| Crystal | System | Method | Remark | E_vac − E_CBM [eV] |
|---|---|---|---|---|
| GeBi2Te4 | sheet | HSE06@PBE | - | 3.94 |
| BiAsSe₂Te | two-dimensional crystal | DFT (PBE) | - | 4.95 |
| PbSnO₂ | two-dimensional crystal, uniaxially strained in-plane by +1%, normal to a shortest lattice vector | DFT-LDA | - | 2.48 |
| ScInSb₂Te₆ | two-dimensional crystal | DFT (PBE) | doubtful | 4.85 |
| SnGeSe4 | sheet, -1.2% biaxial strain in its plane | DFT (PBE) | - | 5.48 |
| GeSe (germanium monoselenide) | two-dimensional crystal, biaxial in-plane strain ε = +3% | HSE06@PBE | - | 3.44 |
| SnGeSeTe | two-dimensional crystal | DFT-LDA | doubtful | 4.52 |
| InSb₃Se₃Te₃ | two-dimensional crystal, keeping the BiSb₃Se₃Te₃ lattice | rVV10 | doubtful | 5.02 |